DFT results

| Formula | Space group | Case | Functional | Remark | Result |
|---|---|---|---|---|---|
| rhombohedral LaAlO3 | R-3c | Cd substituting for Al, 1 in 8 | SCAN | - | net spin moment of the cell 1 μB; largest spin moment on one atom 0.108 μB |
| NiPd | R-3m, No. 166 | zinc replacing nickel, 1/16 substitution | DFT-PBEsol | doubtful | net spin moment of the cell 15.2 μB |
| HfSeS | P3m1, No. 156 | gallium replacing hafnium (site 1 of 2), 1/8 substitution | DFT-PBE | doubtful | net spin moment of the cell 0.429 μB; largest spin moment on one atom 0.096 μB |
| SnSiO4 | Cmmm, No. 65 | nitrogen replacing oxygen (4-fold site), doped with 12.5% nitrogen and biaxially strained by +3% in the (010) plane (tetragonal {110}) | DFT (LDA) | - | net spin moment of the cell 1 μB; largest spin moment on one atom 0.732 μB |
| AlGaP2 | P3m1, No. 156 | neutral phosphorus vacancy defect (site 6 of 6), 36 atoms/cell | DFT-PBEsol | doubtful | net spin moment of the cell 0.250 μB; largest spin moment on one atom 0.029 μB |
| ZrHfS2Se2 | P3m1, No. 156 | arsenic replacing sulfur (next to 3 Hf), (0001)-oriented, in-plane biaxial strain of +1%, 1 of 8 sites doped | PBE+D3(BJ) | doubtful | net spin moment of the cell 0.193 μB; largest spin moment on one atom 0.027 μB |
| Ga2CS | R3m, No. 160 | cadmium replacing gallium (3-fold site), 1/14 substitution | rSCAN | doubtful: the moment doesn't fit the electron count, so bands are partly filled on this k-mesh | net spin moment of the cell 0.750 μB; largest spin moment on one atom 0.055 μB |
| Ge3Si3N8 | Pm | neutral Si vacancy (site 1 of 3), 28-atom cell | DFT-PBEsol | - | net spin moment of the cell 3.999 μB; largest spin moment on one atom 0.596 μB |
| HfZrSi2O8 | I-4m2 | neutral H interstitial, 36-atom cell | DFT-r2SCAN | - | net spin moment of the cell 1 μB |
| InAl3N4 | P-43m, No. 215 | neutral aluminum vacancy defect, 32 atoms/cell | DFT-PBEsol | - | net spin moment of the cell 3 μB; largest spin moment on one atom 0.214 μB |
| Mg4TeSe3 | P-43m, No. 215 | neutral magnesium vacancy defect, 32 atoms/cell | SCAN | - | net spin moment of the cell 2 μB; largest spin moment on one atom 0.322 μB |
| W2ZnMgO8 | P2, No. 3 | phosphorus replacing oxygen (site 4 of 4), 1/16 substitution | DFT-PBE | - | net spin moment of the cell 1 μB |
| RbAu | Pm-3m | Hg substituting for Au, 1 in 16 | DFT-PBE | doubtful | net spin moment of the cell 0.236 μB; largest spin moment on one atom 0.025 μB |
| CdI2-type platinum(IV) oxide | - | bromine replacing oxygen, 1/18 substitution | PBE+D3(BJ) | doubtful | net spin moment of the cell 0.405 μB; largest spin moment on one atom 0.069 μB |
| MoWS4 | P-6m2, No. 187 | chlorine replacing sulfur (next to 3 W), 1/16 substitution | DFT-PBE | doubtful | net spin moment of the cell 0.169 μB; largest spin moment on one atom 0.029 μB |
| Sn2S3Se | Imm2, No. 44 | phosphorus replacing selenium, 1/4 substitution | DFT-r2SCAN | doubtful | net spin moment of the cell 0.213 μB; largest spin moment on one atom 0.080 μB |